Compound & Space group & Method & Result \\
\hline
K₄La₃CeTe₈ & R3̄m & r²SCAN+rVV10 & me* in the ab plane 11 m₀ \\
LaMoF₆ & C2/m & r²SCAN+U & mean Mo spin moment together with the spin it induces in its surroundings 3 μB \\
FeTi₂O₅ & C2/c & r²SCAN+U shifted to the HSE06 gap & n(589 nm) at 41° from the a axis 2.64; refractive index at 589 nm at 20° to the c axis 2.77; refractive index along the b axis at 589 nm 3.03 \\
Mg₃MnO₄ & I4/mmm & r²SCAN+U shifted to the HSE06 gap & refractive index in the long-wavelength limit 1.80; optical permittivity ε_opt 3.25; refractive index at 589 nm 1.83; long-wavelength birefringence 0.024; birefringence at 589 nm 0.027; Abbe number Vd 45 \\
CaMnAmTiO₆ & Pc & r²SCAN+U & modulus of the Mn atomic spin moment with SO coupling 3.26 μB; modulus of the Am atomic spin moment with SO coupling 5.18 μB; total ms (with SOC) 1.82 μB per formula unit \\
AgMn(SO₄)₂ & C2/m & r²SCAN+U & average Ag Bader charge 0.84 e; average Mn Bader charge 1.96 e; average S Bader charge 4.08 e; average O Bader charge -1.37 e \\
BaFeAsF & P4/nmm & DFT (r2SCAN) & electron band mass 0.92 m₀ \\
Pd₂Cu₂Au₃ & C2/m & DFT (r2SCAN) & per-atom electron population of the occupied Pd(4d) states 9.5; centroid of the occupied Pd 4d PDOS (EF = 0) -2.47 eV; per-atom electron population of the occupied Cu(3d) states 9.8; centroid of the occupied Cu 3d PDOS (EF = 0) -2.26 eV; per-atom electron population of the occupied Au(5d) states 9.7; centroid of the occupied Au 5d PDOS (EF = 0) -4.48 eV \\